Calculated properties

TaMnPd6 (P4/mmm) by PBEsol → bulk modulus 207 GPa
SrPb3Po4 (Pm-3m) by r²SCAN → bulk modulus 37 GPa
Ag5Pt5Sn2 (Pmmm) by SevenNet-0 (machine-learned potential) → bulk modulus 120 GPa
CrFe5Ga2 (I4/mmm) by PET-OMat-S (machine-learned potential) → bulk modulus 149 GPa
Mg3ZnSe2Te2 (Pmm2) by PBEsol → bulk modulus 44 GPa
Co2Pt3Ni3 (Pm) by PET-OMat-S (machine-learned potential) → bulk modulus 189 GPa
ZrAgAl (P-62m) by PET-OMAD-S (machine-learned potential) → bulk modulus 118 GPa
Au4Ga3Sb3 (P3m1) by r²SCAN → bulk modulus 86 GPa
Co3GaGe2 (P6/mmm) by PBEsol → bulk modulus 174 GPa
V6WPd (I4/mmm) by SevenNet-0 (machine-learned potential) → bulk modulus 199 GPa
ScTaFeGe2 (C2/m) by r²SCAN → bulk modulus 162 GPa
PdPt3Si4 (Cc) by PET-OMat-S (machine-learned potential) → bulk modulus 167 GPa
Ti2Cr2C3N (R-3m) by PBEsol → bulk modulus 316 GPa
CaSiOSe2 (P212121) by PBEsol → bulk modulus 30 GPa
Mg2PbF6 (P-31m) by r²SCAN → bulk modulus 77 GPa
HgCd3SeTe3 (Cm) by PET-OMAD-S+D3(BJ) (machine-learned potential) → bulk modulus 47 GPa